Calculated properties

Within r2SCAN+rVV10, a (111) slab of C9H9ClCuN5 (#2) (H-terminated, with CHCl beneath, from the bulk band edges) is found to have an electron affinity of 3.25 eV.
A (110) slab of P2S7 (#14) (terminated by S (out of PS), with S, S, P (out of PS) and S beneath, from the bulk band edges) was studied in r2SCAN+rVV10, where its electron affinity equals 4.26 eV.
A (10-11) slab of huntite-type B4Fe3LaO12 (O-terminated, with O and Fe beneath, from the bulk band edges) was studied in HSE, where its electron affinity equals 4.39 eV.
Within HSE, a (010) slab of BaO14P4Rh2 (#2) (terminated by a half-occupied layer of Ba, with O beneath, from the bulk band edges) is found to have an electron affinity of 2.62 eV.
The (10-11) surface of Zn2SiO4 (R-3) (ending in O (out of ZnO) over Zn, Zn, O, Si, 2 O (out of 3 O) and 3 O, from the bulk band edges) was studied in r²SCAN, where its electron affinity equals 4.26 eV.
A (101) slab of FOPu (#129) (OF-terminated, with Pu beneath, from the bulk band edges) was studied in HSE, where its electron affinity equals 1.23 eV.
A (110) slab of clinopyroxene Ge2NaO6V (O-terminated, with VO beneath, from the bulk band edges) was studied in HSE, where its electron affinity equals 3.35 eV.
Within r2SCAN+rVV10, the (10-10) surface of NH4In(HPO3)2 (P63mc) (ending in O over HP (out of NH2InP), 2 O, 2 H, NHIn (out of NH2InP), O, 2 O, H and H2P2, from the bulk band edges) is found to have an electron affinity of 3.72 eV.